Calculated properties

Q: What does harmonic transition-state theory on r2SCAN+rVV10//rev-vdW-DF2 give for ring-opening reaction of cyclo[C(CH2CH3)(O)CCCHCHCH]* to adsorbed CH3CH2C(O)CCCHCHCH over Mo(321) (remark: the same calculation in rev-vdW-DF2 missed its lab check on barriers)?
A: The log10 of the forward rate constant in s⁻¹ (200 °C) is 8.7, the log10 of the forward rate constant in s⁻¹ (300 °C) is 9.5, the log10 of the forward rate constant in s⁻¹ (400 °C) is 10.0 and the log10 of the backward rate constant in s⁻¹ (300 °C) is 5.2.

Q: What does harmonic transition-state theory on optB88-vdW//rev-vdW-DF2 give for the surface reaction CCHCHCH(C)O_ads → CCHCHCHO_ads + C_ads over Ru(10-11) (remark: the same calculation in rev-vdW-DF2 missed its lab check on barriers)?
A: The log10 of the forward rate constant in s⁻¹ (200 °C) is 7.2, the log10 of the forward rate constant in s⁻¹ (300 °C) is 8.2, the log10 of the forward rate constant in s⁻¹ (400 °C) is 9.0 and the log10 of the backward rate constant in s⁻¹ (300 °C, per site at unit coverages) is -1.7.